Computed values

| Crystal | Symmetry | Case | Functional | Result |
|---|---|---|---|---|
| HfPtS2Se2 | P-3m1 | neutral Pt-on-S antisite, 24-atom cell | rev-vdW-DF2 | theoretical max. energy gap near E_F 0.887 eV; theoretical energy gap between occupied and unoccupied states 0.887 eV |
| monoclinic Zn3SSeTe | C2 | In substituting for Zn (next to 2 S and 2 Se), 1 in 15 | DFT (r2SCAN) | net μ_spin per cell 0.925 μ_B; largest local magnetic moment (spin contribution) 0.237 μ_B |